We ran PBEsol on In3P2As [Pmm2] (-2% biaxial strain in the (001) plane) and found that its ΔE vs. the undeformed cell is 5.782 meV per atom and its mean in-plane stress σ∥ (positive = tensile) is -1.785 GPa.
When Y3AlO6 [R3] (-2.4% uniaxial strain along [11-20]) is calculated with PBEsol, the ΔE vs. the undeformed cell is 4.372 meV per atom and the applied uniaxial stress (σ > 0 for tension) is -4.463 GPa.